Simulation summary

Task: estimate the r2SCAN result for Be2TeSe [I-42d].
Answer: volume per atom 19.9 Å^3/atom

Task: estimate the r2SCAN result for AlHfReTi [#216].
Answer: volume per atom 16.8 Å^3/atom

Task: estimate the r2SCAN result for Ti6Ga3N2 [P63/mcm].
Answer: volume per atom 14.3 Å^3/atom

Task: estimate the r2SCAN result for HfRuRh2In2 [Cmmm].
Answer: volume per atom 16.5 Å^3/atom